Computed values

Cu (copper) (space group Fm3̄m), Ca replacing Cu at the peak of the γ-surface path for a 1/6[112̄] displacement on (111) / DFT-r2SCAN / Bader charge of Ca at the site nearest the fault plane 1.20 e / nearest-neighbor distance of Ca on the site nearest the fault plane 2.63 Å / Bader charge of Ca far from the fault 1.20 e / shortest interatomic distance to Ca at a site far from the fault 2.645 Å / relaxation volume at a bulk-like site far from the fault plane 14.4 Å³
interstitial Ca in a-SiCN:H with 39 at.% H, charge 0, mean over cells / DFT-r2SCAN (remark: the glass is a bond-switching model) / Bader charge on the calcium (Ca) atom at the migration transition state 1.53 e / M_tot (migration transition state) 0 μB / d_NN(Ca) at the migration transition state 2.02 Å / host strain energy at the saddle point of the hop 5.54 eV
Ca interstitial in a-Ta₂O₅, charge +2, mean over cells / DFT-r2SCAN (remark: a learned potential made the glass) / Bader charge on the calcium (Ca) atom at the migration transition state 1.58 e / M_tot (migration transition state) 0 μB / d_NN(Ca) at the migration transition state 2.15 Å / host strain energy at the saddle point of the hop 2.31 eV
extra Ca atom in fluorosilicate glass (SiOF) with 7% F, charge +2, mean over cells / DFT-r2SCAN (remark: the glass is a bond-switching model) / QTAIM charge of Ca at the start of migration 1.73 e / total spin moment at the initial state (IS) of the hop 0 μB / nearest-neighbour distance of Ca in the initial state of migration 2.30 Å / E_strain(IS) of the amorphous host, migration 1.50 eV
extra Ca atom in OSG (SiCOH) with a methyl group on every Si, charge +2, mean over cells / DFT-r2SCAN (remark: the glass is a bond-switching model) / QTAIM charge of Ca at the start of migration 1.67 e / total spin moment at the initial state (IS) of the hop 0 μB / nearest-neighbour distance of Ca in the initial state of migration 2.34 Å / E_strain(IS) of the amorphous host, migration 1.67 eV
InN (indium nitride) (space group P6₃mc), Ca substituting for In at an IDB*-type inversion domain boundary on (101̄0), charge -1 / DFT-r2SCAN / Bader charge of Ca at the site nearest the fault plane 1.48 e / nearest-neighbor distance of Ca on the site nearest the fault plane 2.284 Å / Bader charge of Ca far from the fault 1.47 e / shortest interatomic distance to Ca at a site far from the fault 2.295 Å
α-calcium fluoride, Y on the Ca site, charge +1, atom: Ca with 8 F at 2.33 to 2.42 Å, 3.9 Å from the defect / DFT-r2SCAN / net Bader charge on Ca in the ground state 1.69 e / Ca Bader charge variation ΔQ with respect to the perfect lattice 0.00 e